Q: What does DFT-r2SCAN give for diffusion of the Ni vacancy along the Σ3 (111)[1-10] symmetric tilt grain boundary in CsCl-type NiAl (remark: not checked against measurements)?
A: The defect segregation energy, E_seg, from the NiAl bulk to the boundary (negative for attraction) is -0.20 eV.